Simulation summary

Q: What does r2SCAN shifted to the HSE06 gap + SOC give for Ba2CaBi2 (space group P-3m1)?
A: The static index of refraction (electronic only) is 3.46, the electronic part of the relative permittivity (εel) is 12.0, the refractive index at 589 nm is 3.54, the birefringence in the long-wavelength limit is 0.065, the 589 nm birefringence is 0.041 and the photon energy at which the direct absorption coefficient reaches 1 μm⁻¹ is 0.71 eV.